DFT results

- Ba2ScAsO6 (Fm-3m): MS2 calculated band gap 3.29 eV
- Fe₃Co₂ (C2/m, No. 12), under biaxial strain of -2.4% in the (001) plane: GGA-PBEsol density of states within about 0.2 eV of the Fermi level 0.861 states/eV per atom, spin polarisation near the Fermi level -43.80 %, largest spin moment on one atom 2.538 μB, energy relative to the unstrained cell 19.01 meV/atom, mean in-plane stress, positive in tension -11.92 GPa
- SnInO₃ (P3̄1m, No. 162): r²SCAN+D3(BJ) density 5.505 g/cm³, mean distance to the nearest neighbour 2.014 Å, lattice constant a 5.466 Å, lattice constant c 6.564 Å, mean distance from the O site to its 3 nearest neighbours 2.098 Å
- PbSrCl₄ (R3̄m, No. 166), 1:1 superlattice: GGA-PBEsol energy of formation -1.87 eV/atom
- ZnCuY₂Sb₂O₂ (P4̄m2, No. 115): r2SCAN meta-GGA density of states within about 0.2 eV of the Fermi level 0.148 states/eV per atom
- wurtzite cadmium selenide (P6₃mc, No. 186), under biaxial strain of +2% in the (101̄0) plane: PET-OMat-S (machine-learned potential) (remark: without LO-TO splitting) top optical phonon 165 cm-1
- BaCdSn2Se4 (C2/m): HSE06 hybrid DFT (remark: doubtful) mean electron mass 0.24 m_e
- CaMgSe2 (R-3m): GGA-PBEsol energy of formation -1.64 eV/atom
- BiIn₂SbS₂ (Cm, No. 8), -1% axial strain in the [010] direction: DD-r²SCANH calculated band gap 1.59 eV
- CdCN2 (R-3m), +1.2% shear strain between [11-20] and [1-100]: r²SCAN+D3(BJ) (remark: without LO-TO splitting) top optical phonon 2053 cm-1
- BaIn2 (Imma), -0.75% biaxial strain in the (001) plane: HSE06 hybrid DFT (remark: without LO-TO splitting) top optical phonon 143 cm-1
- Zr₃HfSb₂ (P1, No. 1): optB88-vdW density of states within about 0.4 eV of the Fermi level 0.703 states/eV per atom
- RuMoTaHf (P4mm, No. 99): GGA-PBEsol energy of formation -0.36 eV/atom
- HfFe5 (F-43m), at 7.5 GPa: HSE06 hybrid DFT density of states within about 0.2 eV of the Fermi level 0.173 states/eV per atom, spin polarisation near the Fermi level 51.69 %, largest spin moment on one atom 3.151 μB
- rock-salt TiC (Fm-3m), +0.5% uniaxial strain along [110]: r2SCAN meta-GGA density of states within about 0.2 eV of the Fermi level 0.128 states/eV per atom, energy relative to the unstrained cell 0.335 meV/atom, uniaxial stress, positive in tension 2.190 GPa
- HgCu₂Br₂ClI (P1, No. 1): PET-OMAD-S (machine-learned potential) volume 27.3 Å³/atom
- Hf₂BiNaO₆ (Imm2, No. 44), +1% axial strain in the [001] direction: r2SCAN meta-GGA lowest optical phonon at the zone centre (negative if imaginary) 29.64 cm⁻¹
- Sn₂Ag (P6₃/mmc, No. 194), same cell size and shape as AgIn₂: GGA-PBEsol density of states within about 0.2 eV of the Fermi level 0.414 states/eV per atom, Drude plasma energy (mean over directions) 8.002 eV, Drude plasma energy (in the basal plane) 8.152 eV, Drude plasma energy (along c) 7.692 eV, resistivity times mean free path, ρλ (mean over directions) 9.084 10⁻¹⁶ Ω m², resistivity times mean free path, ρλ (in the basal plane) 8.804 10⁻¹⁶ Ω m²
- α-titanium (P6₃/mmc, No. 194), under +5.4% shear between [0001] and [112̄0]: DFT-LDA density of states within about 0.2 eV of the Fermi level 1.264 states/eV per atom, mean Fermi velocity 2.464 10⁵ m/s, energy relative to the unstrained cell 5.465 meV/atom, shear stress 1.775 GPa
- Ti₄S₂Se₅Te (P3m1, No. 156): v2-sregTM density of states within about 0.4 eV of the Fermi level 0.385 states/eV per atom
- Cd₃Ni₂Co (P4/mmm, No. 123): GGA-PBEsol density of states within about 0.2 eV of the Fermi level 0.674 states/eV per atom
- NbTaBaO₆ (Cm, No. 8), -0.75% axial strain in the [001] direction: r2SCAN meta-GGA lowest optical phonon at the zone centre (negative if imaginary) 79.84 cm⁻¹, mean electronic relative permittivity 3.786, long-wavelength refractive index (mean over directions) 1.946
- ZnNi₂La₂ (C2/m, No. 12): optPBE-vdW volume 21.1 Å³/atom
- Al₂In₂CaBaTe₈ (P422, No. 89): DD-r²SCANH calculated band gap 1.76 eV